First-principles data

| Compound | Space group | Case | Theory | Remark | Result |
|---|---|---|---|---|---|
| dimer-reconstructed Si(100)-(2×1) surface with each dimer atom capped by one F | - | etch step (*Si)2(*SiF)SiF + HF(g) → (*Si)2SiF2 + *SiHF (HF breaking the Si-Si dimer bond), 1.18 nm² slab cell | r2SCAN+rVV10 | - | ΔE_ZPE for the barrier measured from the adsorbed state -0.07 eV |
| Ni(iPr-dad)2 adsorbed on Al/Ni-terminated NiAl(110) precovered with 8.5 H per nm² | - | 1.64 nm² cell, iPr-dad: 1,4-diisopropyl-1,4-diazabutadiene | RPBE//rev-vdW-DF2 | the same calculation in rev-vdW-DF2 missed its lab check on clean surfaces | adsorbate binding energy (negative = attractive) 0.45 eV; E_ads − E_ads(clean surface), positive if weaker 0.01 eV |
| zirconium diboride (ZrB2) | P6/mmm | Ir diffusion by exchange with a vacancy, occupying the Zr lattice site, associated with a missing Zr atom | DFT (r2SCAN) | this method missed its lab check; may not be converged with the cell's size | activation energy for diffusion with a frozen-in vacancy concentration 4.08 eV |
| NH2 adsorbed on Ru/Si-terminated CsCl-type RuSi(110) precovered with 14.4 Si per nm² | - | 0.97 nm² cell | rev-vdW-DF2 | the surface itself rearranges | net charge of the adsorbed species by Bader analysis -0.75 e; work-function difference between the surface with and without the adsorbate -0.35 eV; highest unscaled harmonic adsorbate frequency ω_max 3560 1/cm |
| oxygen vacancy near the a-ZrO2/a-SiO2 interface | - | in the amorphous ZrO2, 0.3 Å away from interface 1 | TASK | one site in one model; a metastable level in HSE06; the same calculation in HSE06 missed its lab check | defect level (+1/0) above EV of a-ZrO2 2.06 eV |
| tetragonal lead titanate | - | Br(O), Wyckoff 1b site, 1-fold coordinated by Ti, mean neighbour distance 1.76 Å | hybrid DFT (HSE06) | this method missed its lab check on levels | 0–0 transition energy for hole capture starting from charge state 0 2.40 eV; Franck-Condon shift dFC for capture of a hole by a center of charge 0 0.88 eV; mean phonon energy Eph for capture of a hole by the 0 charge state 83 meV; lower bound on the electron–phonon coupling strength (Huang–Rhys S) for hole capture at defect charge 0 10.6; classical hole capture barrier (q = 0) 0.65 eV; Eem (radiative h⁺ capture, initial charge 0) 1.52 eV |
| V_O–F pair near the orthorhombic Hf0.5Zr0.5O2(100)/amorphous SiO2 heterointerface | - | 5.9 Å deep in the o-phase Hf0.5Zr0.5O2, relative to interface 1 | hybrid DFT (HSE06) | one site in one model; shallow levels aren't counted | stable charge q for EF at the VBM of orthorhombic Hf0.5Zr0.5O2 1 e; stable charge state with the Fermi level at the CBM of orthorhombic Hf0.5Zr0.5O2 0.00 e |
| gaseous AsH2Ph | - | name: phenylarsine | binary-encounter-Bethe (BEB) theory on G0W0 levels//ωB97X-D3(BJ) | this method missed its lab check | maximum total ionisation cross section by electron impact 18.9 Å² |
| hexagonal gallium nitride | - | S(N)-v(Ga) pair, charge -1, C1 but nearly Cs symmetry, local vibrational mode: the 3rd highest of 4, in a phonon gap | DFT (r2SCAN) | - | angle between the c axis and the displacement of the defect S atom 53 degrees |
| amorphous Ga-Zn oxide (Ga:Zn = 5:1) | - | O atom (bonded to 3 Ga; 3.79 Å from the defect) at an O vacancy holding two H (charge +2; as one H on metal and a hydroxyl; the missing O was bonded to 3 Ga; nearest metals Ga at 1.6 Å, Ga at 2.6 Å, Ga at 3.0 Å, Ga at 3.3 Å and Ga at 3.3 Å) | DFT (r2SCAN) | such values missed their lab check; a learned potential made the glass | C_Q (e²qQ/h) of ¹⁷O 5.01 MHz; asymmetry parameter η of the electric field gradient tensor 0.23 |
| a-HfO2 functionalized with OH at 6.7 groups/nm² | - | Cl atom (bonded to Ta; accepting an H bond from O; one of 3 alike) of intact adsorbed TaCl5, adsorbed at a surface density of 0.84 × 10¹⁴ per cm² | r2SCAN ΔSCF on r2SCAN+rVV10 geometries | not checked against measurements; one small patch, and a learned potential made the glass; a bond of the surface opens | core-level Cl 2p3/2 binding-energy shift relative to Cl bonded to Ta in gaseous TaCl5, a mean over 5 such atoms -2.98 eV; initial-state contribution to the Cl 2p3/2 core-level shift relative to Cl bonded to Ta in gaseous TaCl5, a mean over 5 such atoms -2.16 eV; final-state component of the Cl 2p3/2 core-level shift (CLS) vs. Cl bonded to Ta in gas-phase TaCl5, mean of 5 such atoms -0.82 eV |
| first intermediate in the aqueous cleavage of the Si-N bond of SiCl(OH)2-NHSiH3 (a cluster model of nitride with leftover Cl) by OH⁻ with N(CH3)4⁺ | - | 3 further explicit waters, etchant at 1 mol/L, its parts already together, associative path; at this point: adduct | B3LYP-D4/C-PCM | - | Si–N(leaving group) distance 1.721 angstrom |